Simulation summary

Q: What does r2SCAN+rVV10 give for the reaction Si-CH3 + HBr → Si-Br + CH4 of one molecule with one Si-CH3 bond in organosilicate glass (SiCOH) with CH3/Si = 1/3 (Si30C10O55H30 model) (1.84 Å bond selected for a low-energy activated complex, first shell of 3 O and 1 C for the attacked Si, 3 H and 1 Si for the leaving C, Si–C–neighbor angles 111°, 111°, 111°) (remark: the glass is a bond-switching model)?
A: The calculated gap of the cell at Γ (before the molecule comes) is 6.16 eV, the calculated gap of the cell at Γ (with the molecule beside it, before it reacts) is 5.70 eV, the calculated gap of the cell at Γ (at the transition state) is 3.86 eV and the calculated gap of the cell at Γ (in the product) is 5.89 eV.

Q: What does PBE0-D3(BJ) on r2SCAN+rVV10 geometries give for the reaction Sn-O + H2O → Sn-OH + H-O of one molecule with one Sn-O bond in a-SnO2 (one typical bond, r = 2.05 Å, θ(Sn–O–Sn) = 102°/130° to it, nearest neighbors of attacked Sn: 6 O, of leaving O: 3 Sn) (remark: a learned potential made the glass)?
A: The calculated gap of the cell at Γ (before the molecule comes) is 3.08 eV and the calculated gap of the cell at Γ (with the molecule beside it, before it reacts) is 2.89 eV.

Q: What does PBE0-D3(BJ) on r2SCAN+rVV10 geometries give for the reaction Zn-O + H2 → Zn-H + H-O of one molecule with one Zn-O bond in a-InGaZnO4 (for one 2.05 Å bond chosen for a low-energy transition state, attacked Zn bonded to 4 O, leaving O bonded to 2 Ga and 2 Zn at 99°, 113° and 126° to that bond) (remark: a learned potential made the glass; reducing the cations instead may be far more favourable)?
A: The calculated gap of the cell at Γ (at the transition state) is 3.37 eV and the calculated gap of the cell at Γ (in the product) is 3.28 eV.

Q: What does PBE0-D3(BJ) on r2SCAN+rVV10 geometries give for the reaction B-C + CH3OH → B-OCH3 + H-C of one molecule with one B-C bond in amorphous SiBCN (hydrogen content 8 at.%, cell composition Si28B24N54C8H10) (single bond of length 1.65 Å chosen for a low saddle-point energy, nearest neighbours 2 N and 1 C for the attacked B, 3 B and 1 Si for the leaving C, angles to the bond at the latter 103°, 113° and 117°) (remark: the glass is a bond-switching model; this glass's gap and easiest reactions may be those of defects)?
A: The calculated gap of the cell at Γ (before the molecule comes) is 4.09 eV, the calculated gap of the cell at Γ (with the molecule beside it, before it reacts) is 4.52 eV, the calculated gap of the cell at Γ (at the transition state) is 4.46 eV and the calculated gap of the cell at Γ (in the product) is 4.17 eV.